* Wulff-shaped particle of rock salt (Fm-3m) ZnO, with water at a chemical potential of -1.5 eV from a free molecule's energy at 0 K, from bulk and surface energies alone: LDA on r²SCAN+rVV10 geometries (remark: the same calculation in r2SCAN+rVV10 missed its lab check; rough under about 2 nm) equivalent sphere diameter below which it is more stable than the wurtzite (P63mc) phase (at that phase's density) 0.73 nm